DFT results

PBEsol run on hR6-calcium disilicide finished: density of states within about 0.2 eV of the Fermi energy = 0.176 states/eV per atom
PBE run on AsCoCuSb (P3m1, No. 156) finished: density of states within about 0.2 eV of the Fermi energy = 0.666 states/eV per atom, Fermi velocity averaged over the Fermi surface = 4.465 10⁵ m/s
PBEsol run on Ag2CoSn2 (P-6m2, No. 187), (11-20) surface, 6.6 Å thin film finished: density of states within about 0.2 eV of the Fermi energy = 0.683 states/eV per atom
AM05 run on O4RuW (Cmmm, No. 65) finished: density of states within about 0.2 eV of the Fermi energy = 0.495 states/eV per atom
PBEsol run on IrCu (P-6m2), (11-20) surface, 4.0 Å film finished: density of states within about 0.2 eV of the Fermi energy = 1.108 states/eV per atom
PBEsol run on HfO4W (Cmmm, No. 65), (010) surface, 6.9 Å thin film finished: density of states within about 0.2 eV of the Fermi energy = 0.696 states/eV per atom
RPBE run on lautite (CuAsS) (Pnma), (010) surface, 7.5 Å film finished: density of states within about 0.2 eV of the Fermi energy = 0.340 states/eV per atom
PBE run on E-phase NiSiTi, (001) surface, 3.5 Å thin film finished: density of states within about 0.2 eV of the Fermi energy = 1.174 states/eV per atom
LDA run on NbWS4 (Cm) finished: density of states within about 0.2 eV of the Fermi energy = 0.463 states/eV per atom
r2SCAN run on C2NbTa (C2/m, No. 12), (010) surface, 6.3 Å thin film finished: density of states within about 0.2 eV of the Fermi energy = 0.392 states/eV per atom
optB88-vdW run on fcc ruthenium, (111) surface, 19.6 Å thin film finished: density of states within about 0.2 eV of the Fermi energy = 1.202 states/eV per atom
r2SCAN run on Al6HfNb (C2/m, No. 12), (010) surface, 3.9 Å thin film finished: density of states within about 0.2 eV of the Fermi energy = 0.604 states/eV per atom
PBE run on β-cobalt, (110) surface, 3.7 Å thin film finished: density of states within about 0.2 eV of the Fermi energy = 1.465 states/eV per atom, degree of spin polarisation around EF = -79.93 %, highest spin moment of any atom = 1.909 Bohr magnetons
PBE run on CoRuSi2 (P21, No. 4), (100) surface, 13.8 Å thin film finished: density of states within about 0.2 eV of the Fermi energy = 0.502 states/eV per atom, degree of spin polarisation around EF = -8.85 %, highest spin moment of any atom = 0.660 Bohr magnetons
PBE+D3(BJ) run on NbSbSe4 (P2/m, No. 10), free-standing 2D crystal, 1L finished: density of states within about 0.2 eV of the Fermi energy = 0.206 states/eV per atom
PBE run on C5Hf4Zr (C2/m, No. 12), (100) surface, 18.9 Å thin film finished: density of states within about 0.2 eV of the Fermi energy = 0.329 states/eV per atom
PBE run on HfW (Pm-3m, No. 221), (110) surface, 11.6 Å thin film finished: density of states within about 0.2 eV of the Fermi energy = 1.366 states/eV per atom
r2SCAN run on MnS2Zn, film, in (110) orientation,, parent-cubic {100} orientation, thickness of about 7 Å, with replacement of the outermost manganese by magnesium finished: density of states within about 0.2 eV of the Fermi energy = 0.051 states/eV per atom, degree of spin polarisation around EF = 54.86 %, highest spin moment of any atom = 4.206 Bohr magnetons
PBE run on CMoW (R3m, No. 160) finished: density of states within about 0.2 eV of the Fermi energy = 0.503 states/eV per atom, Fermi velocity averaged over the Fermi surface = 5.658 10⁵ m/s
PBEsol run on GaLaSb2 (C2221, No. 20) (remark: doubtful) finished: density of states within about 0.2 eV of the Fermi energy = 0.229 states/eV per atom
vdW-DF-cx run on HfN3Zr2 (P-3m1, No. 164), (10-10) surface, 8.3 Å thin film finished: density of states within about 0.2 eV of the Fermi energy = 0.482 states/eV per atom
WC run on L12 PdCu3 (Pm-3m), (111) surface, 4.3 Å film finished: density of states within about 0.2 eV of the Fermi energy = 0.445 states/eV per atom
revPBE run on WC-type niobium nitride (P-6m2, No. 187), (11-20) surface, 10.3 Å thin film finished: density of states within about 0.2 eV of the Fermi energy = 0.450 states/eV per atom
r2SCAN run on GeMnPd (P-62m, No. 189) finished: density of states within about 0.2 eV of the Fermi energy = 0.254 states/eV per atom, degree of spin polarisation around EF = -9.54 %, highest spin moment of any atom = 3.674 Bohr magnetons